quartz (silica) (P3_221, no. 154), F–vacancy defect pair (F(O)–V(O)), charge 0, spin 1/2, about C1 symmetry, nucleus: O with 2 Si at 1.61 Å, 3.47 Å from the atom with the most spin | r²SCAN on HSE06 geometries (remark: in a test radical the isotropic part was over 25% off the all-electron value) | a_iso(¹⁷O): -12.8 MHz | ¹⁷O anisotropic hfi parameter (A∥ − a)/2: -3.29 MHz